DFT results

Q: What does r2SCAN+rVV10 give for tetragonal CaPtN (P4/mmm)?
A: The lowest plasma energy Ep over electric-field directions is 1.73 eV, the solar absorptance of a flat surface is 48 %, the −Re(ε)/Im(ε) at a wavelength of 633 nm is 0.00, the R(633 nm) is 53 % and the reflectance contrast between polarisations at 633 nm is 63 points.

Task: estimate the r2SCAN result for LiCuS4 (P2/m).
Answer: lowest plasma energy Ep over electric-field directions 3.78 eV, solar absorptance of a flat surface 47 %, −Re(ε)/Im(ε) at a wavelength of 633 nm 0.80, R(633 nm) 40 %, luminous transmittance in daylight (10 nm film) 86 % and reflectance contrast between polarisations at 633 nm 75 points

Task: estimate the PBEsol result for trigonal Sc₂SF₂ (P3̄m1) (wavelength: 633, thickness: 10).
Answer: lowest plasma energy Ep over electric-field directions 1.20 eV, energy width ΔE of the transparent range above the lowest plasmon resonance 1.10 eV, R(633 nm) 61 %, −Re(ε)/Im(ε) at a wavelength of 633 nm 0.33, CIE 1976 lightness (L*) 83 and CIE a* -3

Q: What does r2SCAN give for rhombohedral In₂SeS (R3̄m)?
A: The lowest plasma energy Ep over electric-field directions is 6.25 eV, the solar absorptance of a flat surface is 37 % and the −Re(ε)/Im(ε) at a wavelength of 633 nm is 0.00.

Q: What does r2SCAN give for rhombohedral Li₅MgAlSn (R3m)?
A: The lowest plasma energy Ep over electric-field directions is 5.53 eV, the solar absorptance of a flat surface is 38 %, the −Re(ε)/Im(ε) at a wavelength of 800 nm is 2.24, the R(800 nm) is 76 %, the luminous transmittance in daylight (10 nm film) is 49 % and the reflectance contrast between polarisations at 800 nm is 9 points.

Q: What does r2SCAN give for hexagonal RbMo₃S₃ (P6₃/m)?
A: The lowest plasma energy Ep over electric-field directions is 0.02 eV, the solar absorptance of a flat surface is 66 %, the luminous transmittance in daylight (200 nm film) is 6 % and the intermediate principal plasma energy normalized to the largest is 0.01.

Task: estimate the r2SCAN result for trigonal PbZn₁₇Sn₂S₁₇ (P3m1) (wavelength: 555, thickness: 200).
Answer: lowest plasma energy Ep over electric-field directions 0.00 eV, intermediate principal plasma energy normalized to the largest 1, R(555 nm) 19 %, −Re(ε)/Im(ε) at a wavelength of 555 nm 0.00, CIE 1976 lightness (L*) 51 and CIE a* 4

Task: estimate the r2SCAN result for hexagonal zinc carbide (P6̄m2) (wavelength: 633, thickness: 10).
Answer: lowest plasma energy Ep over electric-field directions 0.06 eV, R(633 nm) 36 %, −Re(ε)/Im(ε) at a wavelength of 633 nm 0.00, CIE 1976 lightness (L*) 60, CIE a* 12 and yellowness (b*) -17

Task: estimate the r2SCAN result for tetragonal KNb₃O₇ (I4̄m2).
Answer: lowest plasma energy Ep over electric-field directions 0.60 eV, solar absorptance of a flat surface 52 % and luminous transmittance in daylight (200 nm film) 21 %

Task: estimate the r2SCAN result for hexagonal SrCaPd₂P₂ (P6̄m2).
Answer: lowest plasma energy Ep over electric-field directions 2.03 eV, solar absorptance of a flat surface 49 %, −Re(ε)/Im(ε) at a wavelength of 800 nm 1.63, R(800 nm) 62 %, luminous transmittance in daylight (10 nm film) 55 % and reflectance contrast between polarisations at 800 nm 62 points

Q: What does r2SCAN give for TiOBr (Pmmn)?
A: The lowest plasma energy Ep over electric-field directions is 0.24 eV, the solar absorptance of a flat surface is 61 %, the −Re(ε)/Im(ε) at a wavelength of 633 nm is 0.00, the R(633 nm) is 48 %, the luminous transmittance in daylight (10 nm film) is 76 % and the reflectance contrast between polarisations at 633 nm is 54 points.

Task: estimate the r2SCAN+rVV10 result for tetragonal Na₂TaWO₆ (P4/mmm).
Answer: lowest plasma energy Ep over electric-field directions 3.89 eV, solar absorptance of a flat surface 51 %, −Re(ε)/Im(ε) at a wavelength of 633 nm 0.00 and R(633 nm) 5 %

Task: estimate the PBEsol result for tetragonal LiMg₂Ga₂ (P4/m) (wavelength: 250, thickness: 10).
Answer: lowest plasma energy Ep over electric-field directions 5.99 eV, intermediate principal plasma energy normalized to the largest 0.85, R(250 nm) 79 %, −Re(ε)/Im(ε) at a wavelength of 250 nm 2.78, CIE 1976 lightness (L*) 88 and CIE a* -1

Q: What does r2SCAN give for tetragonal AgBrF (P4/mmm)?
A: The lowest plasma energy Ep over electric-field directions is 4.26 eV, the solar absorptance of a flat surface is 28 %, the −Re(ε)/Im(ε) at a wavelength of 1550 nm is 2.79, the R(1550 nm) is 89 % and the reflectance contrast between polarisations at 1550 nm is 6 points.

Task: estimate the r2SCAN+rVV10 result for hexagonal SrAu₂ (P6/mmm).
Answer: lowest plasma energy Ep over electric-field directions 4.19 eV, solar absorptance of a flat surface 44 %, −Re(ε)/Im(ε) at a wavelength of 633 nm 0.28, R(633 nm) 44 %, luminous transmittance in daylight (10 nm film) 43 % and reflectance contrast between polarisations at 633 nm 51 points

Task: estimate the PBEsol result for CaTaN2 (Fd-3m) (wavelength: 555, thickness: 200).
Answer: lowest plasma energy Ep over electric-field directions 4.39 eV, intermediate principal plasma energy normalized to the largest 1, energy width ΔE of the transparent range above the lowest plasmon resonance 0.00 eV, R(555 nm) 13 %, −Re(ε)/Im(ε) at a wavelength of 555 nm 0.00 and CIE 1976 lightness (L*) 50